When the (011̄) surface plane of La₅Gd₃O₁₂ (lanthanum gadolinium oxide) (P1) (outermost layer LaO, subsurface O, from the bulk band edges) is calculated with r2SCAN, the ionization potential is 4.4 eV.
We ran r2SCAN on a (100)-oriented intermetallic YRh₂ surface (Fd3̄m) (outermost layer half a layer of Rh, subsurface Y) and found that its outward relaxation of surface Rh atoms relative to the slab center is -0.19 Å.
When O diffusion via vacancies in inverse spinel Al₂NiO₄ (Imma) (ion charge: -2, path: the easiest that leads in all three directions) is calculated with r2SCAN+U on a learned potential's paths, the energy barrier for 3D migration is 0.87 eV.
We ran HSE06 on a (100)-oriented MnOHCl surface (Pnma) (outermost layer Cl (out of OHCl), subsurface Mn, OH (out of OHCl), OHCl, Mn, Mn, OHCl and OHCl, from the bulk band edges) and found that its conduction band minimum below the vacuum level is 3.2 eV.
We ran r2SCAN on the (310) surface of RbMg4Mn6O15 (Im-3m) (ending in Mn (out of Mn2O2) over 2 O, O, RbMg2O, O, 2 O, Mn2O2 and O and, on the other side, ending in MnO2 (out of Mn2O2) over O) and found that its γ_avg is 1.15 J/m2 and its azimuthally averaged mean surface stress (tensile > 0) is 1.6 N/m.
We ran HSE06 on Al on Zn's site in BaZnAsF (P4/nmm) and found that its transition level ε(0/+) measured from the VBM is 0.99 eV and its transition level ε(0/+) measured down from the CBM is 0.01 eV.
We ran r2SCAN on a (100)-oriented intermetallic Ru₂NbIn surface (Fm3̄m) (outermost layer 2 Ru, subsurface NbIn) and found that its workfunction is 3.9 eV.
We ran r2SCAN+rVV10 with HSE06 band edges on V_Mg in Y₂MgSe₄ (yttrium magnesium selenide) (Fd3̄m) and found that its transition level ε(2-/-) measured from the VBM is 0.56 eV and its transition level ε(2-/-) measured down from the CBM is 1.60 eV.